Simulation summary

We ran TASK on interstitial O atom in the vicinity of the a-La<sub>2</sub>O<sub>3</sub>/a-SiO<sub>2</sub> interface (5.3 Å from interface 1 in a-La<sub>2</sub>O<sub>3</sub>, coordinated by 3 La and 1 O in the +2 charge state and by 4 La in the -2 charge state) (remark: one site in one model; a metastable level in HSE06; the same calculation in HSE06 missed its lab check) and found that its transition level above valence band of amorphous La2O3 (+2/+1) is 1.29 eV and its transition level above valence band of amorphous La2O3 (+1/0) is 0.20 eV.